Calculated properties

α-cristobalite SiO2(101) surface with 4.9 single silanol groups/nm², reaction Ga-O-H* + GaMe3 → Ga-O-GaMe2* + CH4 (next cycle's ligand exchange; following O-H* + GaMe3 → O-GaMe2* + CH4 and then O-GaMe2* + H2O → O-GaMe(OH)* + CH4 and then O-GaMe(OH)* + H2O → O-Ga(OH)2* + CH4; the grafted Ga is bonded to one O and one OH of the surface), simulation box cross-sectional area: 1.63 nm2 | RPBE//r²SCAN+rVV10 (remark: not checked against measurements; the starting surface has a lower form) | adsorption energy before reaction (negative if bound) -0.14 eV | reaction energy (from the separated reactants to the separated products) -0.85 eV | reaction energy (from the separated reactants to the separated products, at the best site found) -0.75 eV | reaction energy (from the separated reactants to the adsorbed products, before desorption) -0.77 eV | desorption energy of the gaseous product -0.07 eV
TiC [Fm-3m, #225], cadmium impurity atoms dissolved, chemical potentials bounded by the elemental phases or spontaneous vacancy formation, competing compounds not considered | optB86b-vdW on r²SCAN geometries (remark: the same calculation in r2SCAN missed its lab check) | equilibrium activation energy of diffusion by C vacancies, from its most stable site (Ti-rich) 3.02 eV | equilibrium activation energy of diffusion by C vacancies, from its most stable site (C-rich) 3.89 eV
non-crystalline Ga-Zn oxide of metal composition Ga:Zn = 2:1, O atom (bonded to 2 Ga and 1 Zn at 1.80 to 2.13 Å), no defects, quench #7 | HSE06 on r²SCAN geometries (remark: such values missed their lab check; a learned potential made the glass) | quadrupole coupling C_Q of ¹⁷O 5.36 MHz
hydroxylated anatase TiO2(001), with 4.7 terminal OH per nm², C atom (bonded to 3 H and N; 5.4 Å above the adsorbate-free surface's top heavy atom; one of 4 alike) of intact adsorbed HfCp(NMe2)3, coverage 0.78 per nm² | r²SCAN ΔSCF on r²SCAN+rVV10 geometries (remark: its lab check passed, but had no case like this; the real surface's full reconstruction is left out; at best metastable, as a reacted form is lower) | core-level C 1s binding energy (from the vacuum level of the adsorbate-free surface, calibrated to one measured line) 291.24 eV
unsupported (111) nanosheet comprising 5 cationic layers of orthorhombic Pbcn-HfO2, hkl for a 4.9 × 5.7 × 5.2 Å cell, ε_biax = -1.5%, bare | one-shot HSE06 on r²SCAN+rVV10 orbitals and geometries (remark: not checked against measurements; it may have no barrier to the lower form; only metastable) | surface energy (mean of both faces, relative to the equally strained crystal) 1.54 J/m² | energy relative to the bulk monoclinic (P21/c) phase without strain 536.1 meV per cation
2H-AlN, complex formed by a substitutional Si impurity at the Al site and an Al monovacancy, charge -1, spin 1/2, about C1 symmetry, nucleus: N with 4 Al at 1.89 to 1.90 Å, 2.9 Å from the atom with the most spin | DFT-HSE06 | isotropic ¹⁴N hyperfine coupling a 4.24 MHz | axial ¹⁴N hyperfine coupling b (A∥ = a + 2b) 1.92 MHz | quadrupole coupling eQVzz/h of ¹⁴N 0.07 MHz | net spin on the atom (in its Voronoi cell) 0.033 electrons | net s spin on the atom (in its PAW sphere) 0.002 electrons | net p spin on the atom (in its PAW sphere) 0.024 electrons
non-crystalline In-Ga oxide of metal composition In:Ga = 1:5, Ga atom (bonded to 5 O at 1.87 to 2.11 Å), no defects, quench #6 | DFT-r2SCAN (remark: such values missed their lab check; a learned potential made the glass) | quadrupole coupling C_Q of ⁷¹Ga 13.1 MHz | field-gradient asymmetry η 0.55
non-crystalline In-Zn oxide of metal composition In:Zn = 1:1, O atom (bonded to 4 In; 3.01 Å from the defect) at an O vacancy with one H 4.6 Å away (charge -1; as H on metal; the missing O was bonded to 3 In and 1 Zn; the metals nearest to the vacant site are In at 1.7 Å, In at 2.3 Å, In at 2.5 Å, In at 2.5 Å and Zn at 3.5 Å) | HSE06 on r²SCAN geometries (remark: such values missed their lab check; a learned potential made the glass; it may ionize in a larger cell; metals trap two of the electrons, and in HSE06 such forms are almost never as stable as charge +1) | quadrupole coupling C_Q of ¹⁷O 1.79 MHz
Cl diffusion along the coincidence interface of Mo(001) with TiN(001), domain-matched at 8:9 surface unit cells, 45° twist, TiN carrying strains of -0.7% and -0.7% | RPBE (remark: the same calculation in r2SCAN missed its lab check; an idealized interface) | energy of the substitutional Cl above the most stable state of Cl there 0.00 eV | energy of the pair of substitutional Cl and a vacancy on Mo sites above the most stable state of Cl there 0.29 eV | energy of the Cl interstitial or interstitialcy above the most stable state of Cl there 1.25 eV
clean RuAl(110), surface Al atom (bonded to 6 Ru and 4 Al, and to 2 C of the adsorbate; 0.2 Å below the adsorbate-free surface's top heavy atom) beside intact adsorbed (benzene)(1,3-cyclohexadiene)ruthenium, surface coverage 1.00 nm⁻² | PBEsol ΔSCF on r²SCAN+rVV10 geometries (remark: its lab check passed, but had no case like this; partly dissociated, with a bond stretched by over 18%; its calibration, in a metal, may not carry over; at best metastable, as a reacted form is lower) | core-level Al 2p3/2 binding energy (from the Fermi level, calibrated to one measured line) 72.07 eV
CoCl2 (10-14) surface, top Co atom (originally bonded to 5 Cl) carrying 1 N2H4, periodic surface cell, 1.49 nm² in area | r²SCAN+rVV10 | Bader charge of the Co atom 1.22 e | total Bader charge of the ligands 0.15 e | outward displacement of the Co atom 0.27 Å | length of the Co atom's shortest bond to the surface 2.38 Å | number of the Co atom's remaining bonds to the surface 5
non-crystalline In-Zn oxide of metal composition In:Zn = 2:1, O atom (bonded to 2 In and 2 Zn at 2.01 to 2.10 Å), no defects, quench #5 | DFT-r2SCAN (remark: such values missed their lab check; a learned potential made the glass) | quadrupole coupling C_Q of ¹⁷O 2.30 MHz | field-gradient asymmetry η 0.85
AlCl2I adsorbed on Al/Cu-terminated θ-CuAl2(101) | optB88-vdW//rev-vdW-DF2 (remark: the same calculation in rev-vdW-DF2 missed its lab check on binding energies) | harmonic free energy of adsorption at 10 Pa (200 °C) -0.43 eV | harmonic free energy of adsorption at 10 Pa (300 °C) -0.18 eV | harmonic free energy of adsorption at 10 Pa (400 °C) 0.08 eV
amorphous In-Ga-Zn oxide (In:Ga:Zn = 1:1:4), Zn atom (bonded to 4 O; 3.94 Å from the defect) at an O vacancy holding one H (charge -1; as H on metal; the missing O was bonded to 1 In and 2 Zn; nearest metals Zn at 1.6 Å, Zn at 1.8 Å, In at 1.8 Å, In at 2.8 Å and Zn at 2.8 Å) | DFT-r2SCAN (remark: not checked against measurements; a learned potential made the glass; metals trap two of the electrons, and in HSE06 such forms are almost never as stable as charge +1; without the cell's charged background, about 0.2 eV higher per unit of positive charge; with the core hole its sign may differ) | initial-state Zn 1s binding-energy shift (relative to its element's mean in the defect-free film) 0.27 eV | initial-state Zn 1s binding-energy shift (relative to the same atom without the defect) -0.01 eV
a-InGaZnO (In:Ga:Zn = 5:1:3), O atom (bonded to 1 In, 1 Ga and 1 Zn; to 2 In, 1 Ga and 1 Zn without the defect; 3.50 Å from the defect) at interstitial H (charge -1; as a hydroxyl; nearest metals Zn at 2.5 Å, Zn at 2.8 Å, In at 2.8 Å, In at 2.8 Å and Zn at 2.8 Å) | LAK on r²SCAN geometries (remark: such values missed their lab check; a learned potential made the glass; it may ionize in a larger cell; metals trap two of the electrons, and in HSE06 such forms are almost never as stable as charge +1; includes a lasting rearrangement of the glass) | quadrupole coupling C_Q of ¹⁷O 2.82 MHz
3C-SiC [F-43m, #216], substitutional Ag impurity at the Si site, lowest formation energy configuration for each q | DD-r²SCAN (remark: not checked against measurements) | lowest principal value of the elastic dipole (positive if it expands the crystal) (charge +1, Fermi level at the valence band top) 6.7 eV | middle principal value of the elastic dipole (positive if it expands the crystal) (charge +1, Fermi level at the valence band top) 14.5 eV | highest principal value of the elastic dipole (positive if it expands the crystal) (charge +1, Fermi level at the valence band top) 14.5 eV